Calculated properties

When Co$_{3}$CuKO$_{8}$ [C2/m] is calculated with HSE06, the computed bandgap is 2.26 eV. We ran HSE06 on ordered Cs$_{0.6}$Rb$_{0.4}$I [C2/m] and found that its computed bandgap is 4.94 eV.